Calculations on B_{Si}-Cl_{C} in 4H-SiC (most stable geometry for each charge state) with r²SCAN (remark: not checked against measurements) yield a lowest principal value of the elastic dipole (positive if it expands the crystal) (charge 0) of 2.5 eV, a middle principal value of the elastic dipole (positive if it expands the crystal) (charge 0) of 7.4 eV and a highest principal value of the elastic dipole (positive if it expands the crystal) (charge 0) of 13.1 eV.

With HSE06, we obtain for C on O's site next to P on Si's site in α-quartz SiO2 (space group P3221) (in its lowest form at each charge) (remark: the supercell may bias an open shell's anisotropy; not checked against measurements) a lowest principal value of the elastic dipole (positive if it expands the crystal) (charge 0) of -2.8 eV, a middle principal value of the elastic dipole (positive if it expands the crystal) (charge 0) of -0.7 eV and a highest principal value of the elastic dipole (positive if it expands the crystal) (charge 0) of 3.3 eV.

With DD-r2SCAN, we obtain for Nb_{Hf}-Sn_{Hf} in m-HfO2 (most stable geometry for each charge state) (remark: the supercell may bias an open shell's anisotropy; not checked against measurements) a lowest principal value of the elastic dipole (positive if it expands the crystal) (charge 0) of -4.3 eV, a middle principal value of the elastic dipole (positive if it expands the crystal) (charge 0) of -2.9 eV and a highest principal value of the elastic dipole (positive if it expands the crystal) (charge 0) of 0.3 eV.

Calculations on Ta_{Hf}-Va_{Zr} in ordered Hf0.5Zr0.5O2 (space group No. 7) (chemically ordered alloy, most stable configuration at every charge state) with r²SCAN (remark: not checked against measurements) yield a lowest principal value of the elastic dipole (positive if it expands the crystal) (charge -1, Fermi level at the valence band top) of -7.1 eV, a middle principal value of the elastic dipole (positive if it expands the crystal) (charge -1, Fermi level at the valence band top) of -0.3 eV and a highest principal value of the elastic dipole (positive if it expands the crystal) (charge -1, Fermi level at the valence band top) of 11.6 eV.

With HSEsol, we obtain for Be_{B}-Be_{B} in BN (space group No. 216) (most stable geometry for each charge state) (remark: not checked against measurements) a lowest principal value of the elastic dipole (positive if it expands the crystal) (charge -1, Fermi level at the valence band top) of 5.4 eV, a middle principal value of the elastic dipole (positive if it expands the crystal) (charge -1, Fermi level at the valence band top) of 16.8 eV and a highest principal value of the elastic dipole (positive if it expands the crystal) (charge -1, Fermi level at the valence band top) of 18.7 eV.

Calculations on the Sb_{Al} defect in rhombohedral perovskite LaAlO3 (most stable geometry for each charge state) with DD-r2SCAN (remark: rough, as the host's stress is far from linear; not checked against measurements) yield a lowest principal value of the elastic dipole (positive if it expands the crystal) (charge 0) of 14.6 eV, a middle principal value of the elastic dipole (positive if it expands the crystal) (charge 0) of 37.8 eV and a highest principal value of the elastic dipole (positive if it expands the crystal) (charge 0) of 37.8 eV.

With HSE06, we obtain for Ge_{In}-Mg_{In} in bixbyite In2O3 (space group No. 206) (most stable geometry for each charge state) (remark: not checked against measurements) a lowest principal value of the elastic dipole (positive if it expands the crystal) (charge 0) of -17.9 eV, a middle principal value of the elastic dipole (positive if it expands the crystal) (charge 0) of -16.4 eV and a highest principal value of the elastic dipole (positive if it expands the crystal) (charge 0) of -13.2 eV.

Calculations on the Ca_{i} defect in ZrSiO4 (space group No. 141) (ground-state configuration along the migration path) with PBEsol (remark: not checked against measurements) yield a lowest principal value of the elastic dipole (positive if it expands the crystal) (charge +2, Fermi level at the valence band top) of 9.7 eV, a middle principal value of the elastic dipole (positive if it expands the crystal) (charge +2, Fermi level at the valence band top) of 22.1 eV and a highest principal value of the elastic dipole (positive if it expands the crystal) (charge +2, Fermi level at the valence band top) of 27.7 eV.

With RPBE, we obtain for In_{Co}-Va_{Co} in α-Co (ground-state configuration along the migration path) (remark: a rival form or path lies close; this method missed its lab check) a lowest principal value of the elastic dipole (positive if it expands the crystal) of 4.0 eV, a middle principal value of the elastic dipole (positive if it expands the crystal) of 7.1 eV and a highest principal value of the elastic dipole (positive if it expands the crystal) of 10.6 eV.

Calculations on Ga on Zr's site next to Nb on Zr's site in monoclinic ZrO2 (space group P21/c) (in its lowest form at each charge) with DD-r2SCAN (remark: the supercell may bias an open shell's anisotropy; not checked against measurements) yield a lowest principal value of the elastic dipole (positive if it expands the crystal) (charge -1, Fermi level at the valence band top) of -15.1 eV, a middle principal value of the elastic dipole (positive if it expands the crystal) (charge -1, Fermi level at the valence band top) of -3.2 eV and a highest principal value of the elastic dipole (positive if it expands the crystal) (charge -1, Fermi level at the valence band top) of -1.3 eV.

With r²SCAN, we obtain for Ca_{Ga}-F_{O} in monoclinic Ga2O3 (most stable geometry for each charge state) (remark: not checked against measurements) a lowest principal value of the elastic dipole (positive if it expands the crystal) (charge 0) of 12.0 eV, a middle principal value of the elastic dipole (positive if it expands the crystal) (charge 0) of 13.7 eV and a highest principal value of the elastic dipole (positive if it expands the crystal) (charge 0) of 17.0 eV.

With r²SCAN, we obtain for Se on As's site next to interstitial H in zinc-blende GaAs (space group F-43m) (in its lowest form at each charge) (remark: the pair may not be bound) a lowest principal value of the elastic dipole (positive if it expands the crystal) (charge +2, Fermi level at the valence band top) of 6.9 eV, a middle principal value of the elastic dipole (positive if it expands the crystal) (charge +2, Fermi level at the valence band top) of 7.4 eV and a highest principal value of the elastic dipole (positive if it expands the crystal) (charge +2, Fermi level at the valence band top) of 11.0 eV.